Calculated properties

| Crystal | Space group | Case | Method | Remark | Result |
|---|---|---|---|---|---|
| a-GaZnO (Ga:Zn = 5:1) | - | Ga atom (with a share of the trapped electrons; neighbours O at 1.90, 1.90 and 2.05 Å; nearest metal Ga at 2.55 Å; 1.69 Å from the defect) at an O vacancy (charge 0; the missing O was bonded to 3 Ga; nearest metals Ga at 1.5 Å, Ga at 1.7 Å, Ga at 2.9 Å, Ga at 3.0 Å and Zn at 3.5 Å) | DFT (r2SCAN) | not checked against measurements; a learned potential made the glass; with the core hole its sign may differ | initial-state Ga 1s core-level binding energy shift relative to the Ga average in the defect-free film -0.06 eV; initial-state Ga 1s core-level binding energy shift relative to the same atom in the defect-free structure -0.10 eV |
| reaction Si2Cl6* → 2 SiCl3* on Si-terminated NiSi2(111) precovered with 15.6 Si per nm² | - | 1.15 nm² cell | RPBE//rev-vdW-DF2 | a lower path, on which other bonds change too, may exist; only an estimate, as no saddle converged; further bonds break past the saddle; the reactant is unbound in this method, so this means little | energy barrier for the surface reaction from the adsorbed initial state 2.95 eV |
| [Rh(C3H4N2)(OH)(H2O)4]2+ cation in aqueous media | - | octahedral, singlet, ligand bound by 1 ring N, protonated at ring N; ligand, in any protonation state: imidazole | ωB97M-V/SMD//B3LYP-D4 with 12 explicit outer waters | - | intrinsic atomic orbital charge summed over the explicit outer waters 0.43 e |
| monoclinic HfO2 | P21/c | In on Hf's site next to Ti on Hf's site, charge -1, atom: O with 1 Ti at 1.83 Å, 1 Hf at 2.16 Å and 1 In at 2.17 Å, 1.8 Å from the defect | DFT (r2SCAN) | - | ground-state Bader charge of O -1.19 e; change in O Bader charge relative to the perfect crystal 0.10 e |
| gaseous pyrrole | - | C atom (bonded to H and 2 C; one of 2 alike), isolated molecule | CCSD(T) with a fixed core hole on r2SCAN+rVV10 geometries | - | C 1s chemical shift referenced to the carbon atom bonded to 4 H in the free CH4 molecule -0.99 eV |
| the gas-phase ligand exchange Co(Me-amd)2 + Al(CH3)3 → Co(Me-amd)(CH3) + Al(Me-amd)(CH3)2 | - | Me-amd: N,N'-dimethylacetamidinate | ωB97X-D3(BJ) | - | R_Co–N (reacting bond in reactant 1) 2.03 Å; MBO of the reacting Co–N bond in reactant 1 1.08; Hirshfeld atomic charge on cobalt in reactant 1 0.37 e; Al–C bond length (reacting bond, second reactant) 1.96 Å; Mayer bond order (MBO) of the reactive Al–C bond in the second reactant 1.05; net atomic charge of Al in the second reactant from Hirshfeld analysis 0.59 e |
| cubic HfC (hafnium(IV) carbide) | Fm-3m | ruthenium diffusion via vacancies, on Hf's site, paired with a vacancy of Hf | PBEsol on r2SCAN geometries | the same calculation in r2SCAN missed its lab check; a lower path may be missing | extrinsic diffusion activation energy (fixed vacancy concentration) 3.19 eV |
| borosilicate glass with four B to 15 Si (modelled as Si30B8O72) | - | reaction Si-O + HCl → Si-Cl + H-O of one molecule with one Si-O bond, at one 1.61 Å bond picked as typical, with the attacked Si bonded to 4 O, and the leaving O to 2 Si at an angle of 144° to the bond | r2SCAN+rVV10 | this method missed its lab check on reaction energies; the glass is a bond-switching model | E(product) − E(empty glass) − E(free molecule) 0.79 eV |
| intermediate in the aqueous cleavage of the Ga-O bond of Ga(OH)2(H2O)-OGa(OH)2(H2O) (a cluster model of Ga2O3) by acetic acid | - | 3 further explicit waters, etchant at 1 mol/L, a path on which the metal first binds the new group; at this point: with the bond whole and a new group other than water on the metal | ωB97M-V/SMD//B3LYP-D4 | - | Ga-O Wiberg bond order (bond to the leaving group) 0.45 |
| β-trisilicon tetranitride | - | C_Si-Hf_Si, charge -3, spin 1/2, about C1 symmetry, nucleus: Si with 4 N at 1.70 to 1.74 Å, 2.6 Å from the atom with the most spin | PBEsol on HSE06 geometries | the isotropic part lacks core polarization | ²⁹Si isotropic hyperfine coupling constant -93.0 MHz; anisotropic ²⁹Si hyperfine constant b (A∥ = a + 2b) -3.41 MHz |
| amorphous Al2O3 on an amorphous InGaZnO4 substrate | - | Ga atom (bonded to 4 O at 1.80 to 1.94 Å; bonded to the added O; 5.4 Å into the amorphous InGaZnO4 from the interface) at interstitial O (charge 0; 5.3 Å into the amorphous InGaZnO4 from the interface) in a stack | PBEsol ΔSCF on HSE06 geometries | atoms' shifts narrowly missed their lab check; one small model of the interface; includes a wider rearrangement of the stack | Ga 2p CLS vs. mean BE inside defect-free a-InGaZnO4 0.02 eV; Ga 2p initial-state shift with respect to the average binding energy in the interior of the amorphous InGaZnO4 without the defect 0.04 eV; final-state relaxation component of the gallium 2p photoemission shift from the average line inside the amorphous InGaZnO4 before the defect is introduced -0.02 eV |
| pristine (0001) facet of Ru | - | ordered monolayer of the carboxylic acid C12H22O2 (R-COOH → RCOO* + ½ H2, R = undec-10-enyl) | optB88-vdW on rev-vdW-DF2 geometries | this kind of calculation missed its lab check | molecular areal density of lowest energy per molecule (candidates 3.97, 4.54 and 5.29) 4.54 molecules/nm² |
| CCHCHC adsorbed on CO-precovered Rh(111) with 4.0 CO per nm² | - | 1.01 nm² cell | rev-vdW-DF2 | this method missed its lab check on clean surfaces | formation energy (reference species: CH4(g), H2(g)) 3.98 eV; change in adsorption energy relative to the clean surface (positive = weaker binding) 0.01 eV |
| gaseous Sb(SMe)3 | - | name: tris(methanethiolato)antimony | ωB97M-V//ωB97X-D3(BJ) | not checked against measurements | vertical ionization energy 8.45 eV; IE_ad 8.01 eV; adiabatic EA 0.75 eV; vertical electron detachment energy of the anion 2.10 eV |
| aqueous conversion of [VO(C4H4O6)(OH)(H2O)2] (distorted octahedral, singlet, ligand bound by 1 alcohol O and 1 carboxyl O, protonated at alcohol O and carboxyl O) to [VO(C4H4O6)(OH)(H2O)] (octahedral, singlet, ligand bound by 1 alcohol O, 1 alcohol OH and 1 carboxyl O, protonated at carboxyl O and coordinated alcohol O) | - | balanced by liquid water; ligand, in any protonation state: L-tartrate | ωB97M-V/SMD//B3LYP-D4 with no outer waters | not checked against measurements | ΔG° at 25 °C 3.2 kJ/mol |
| tetragonal SrTiO3 | I4/mcm | vanadium (V, which isn't a vacancy) on Ti's site, charge -1, spin 1, about C1 symmetry | DD-PBE0 on HSE06 geometries | some of the distortion may be the host's own | total oxygen spin population 0.10 electrons; total strontium spin population 0.01 electrons; total titanium spin population 0.20 electrons; total vanadium spin population 1.69 electrons |
| hafnon (hafnium(IV) silicate) | - | Al_Si-H_i, charge -1, spin 1/2, about C1 symmetry, nucleus: Al with 4 O at 1.73 to 1.75 Å and 1 H at 1.93 Å, part of the defect, 1.93 Å from the atom with the most spin | r2SCAN on HSE06 geometries | this charge is never the stable one; the isotropic part lacks core polarization | a_iso(²⁷Al) -25.4 MHz; axial part b of the aluminum-27 hyperfine interaction (A∥ = A_iso + 2b) 2.21 MHz |
| zinc-blende cadmium(II) telluride | F-43m | As_Te-Cl_Te, in its lowest form at each charge | hybrid DFT (HSE06) | not checked against measurements | formation energy relative to the unstrained crystal at -1.5% hydrostatic volume strain, defect charge 0 -52 meV; formation energy relative to the unstrained crystal at +1.5% hydrostatic volume strain, defect charge 0 43 meV; E_f(ε) − E_f(0) for charge state q = 0, biaxial strain ε = -2% in the (001) plane, most favorable orientation -56 meV; E_f(ε) − E_f(0) for charge state q = 0, biaxial strain ε = +2% in the (001) plane, most favorable orientation 30 meV; strain-induced shift in formation energy for the lowest-energy defect orientation, uniaxial stress along [110], -1% strain, q = 0 -21 meV; strain-induced shift in formation energy for the lowest-energy defect orientation, uniaxial stress along [110], +1% strain, q = 0 -2 meV |
| 4H polytype SiC(11-20), adsorbed I coverage 1.9 nm⁻² on the initially clean surface | - | 1.07 nm² cell | r2SCAN+rVV10 | - | ⟨q_Bader⟩ before modification, surface C sites taking up 1 added I -2.78 e; avg. Bader partial charge, surface C carrying 1 added I, after modification -2.18 e; pre-modification average C–Si back-bond distance (bonds that remain unbroken) at surface C sites that bind 1 added I 1.799 Å; average length of the unbroken C–Si back bonds after surface modification, for surface C atoms with 1 added I attached 1.896 Å |
| a-GaZnO (Ga:Zn = 2:1) | - | Zn atom (bonded to 4 O; 3.76 Å from the defect) at an O vacancy with one H 4.1 Å away (charge -1; as H on metal; the missing O was bonded to 2 Ga and 1 Zn; the metals nearest to the vacant site are Zn at 1.3 Å, Ga at 1.4 Å, Ga at 2.5 Å, Ga at 3.3 Å and Ga at 3.7 Å) | DFT (r2SCAN) | such values missed their lab check; a learned potential made the glass; metals trap two of the electrons; includes a lasting rearrangement of the glass | C_Q(⁶⁷Zn) -26.7 MHz; quadrupolar asymmetry 0.73 |
| wurtzite gallium mononitride | - | Ca_Ga-In_Ga, charge 0, spin 1/2, about C1 symmetry, nucleus: Ca with 4 N at 2.20 to 2.26 Å, part of the defect, 2.26 Å from the atom with the most spin | hybrid DFT (HSE06) | the isotropic part lacks core polarization | ⁴³Ca Fermi-contact hyperfine constant -12.1 MHz; anisotropic ⁴³Ca hyperfine constant b (A∥ = a + 2b) -7.07 MHz |
| F on Se's site in free-standing monolayer SnSe (puckered) | - | - | r2SCAN+rVV10 | - | lowest-energy charge state for a mid-gap Fermi level 1 e |
| amorphous SiO2 layer between (110)-oriented molybdenum electrodes with an additional 1.8 oxygen atoms per square nanometre | - | Si atom (bonded to 3 O at 1.65 to 1.71 Å and 1 C at 1.84 Å; bonded to the added C; 3.0 Å into the amorphous SiO2 from the electrode's outer plane) at C on O's site (1.4 Å outside the electrode's outer plane) in a stack | PBEsol ΔSCF on r2SCAN geometries | atoms' shifts narrowly missed their lab check; one small model of the interface; the stack has a lower, rebuilt form; the shift's zero is unsure by a few tenths of an eV; the frozen core made Si's shifts 12% too large in test molecules | Si 2p core-level shift (CLS) referenced to the average binding energy 3 to 5.5 Å from the metal in amorphous SiO2 with the defect absent -1.57 eV; Si 2p initial-state BE shift relative to the average for atoms between 3 and 5.5 Å from the metal in pristine amorphous SiO2 -0.54 eV; final-state contribution to the Si 2p core-level shift relative to the average line 3 to 5.5 Å from the metal in defect-free amorphous SiO2 -1.03 eV |
| gaseous CoBr(CO) | - | name: bromo(carbonyl)cobalt | binary-encounter-Bethe (BEB) theory on G0W0 levels//ωB97X-D3(BJ) | not checked against measurements | total cross section for ionization by electron impact at 70 eV 10.6 Å²; total cross section for ionization by electron impact at 100 eV 10.7 Å²; total cross section for ionization by electron impact at 200 eV 9.16 Å²; total cross section for ionization by electron impact at 500 eV 5.84 Å²; total cross section for ionization by electron impact at 1000 eV 3.68 Å² |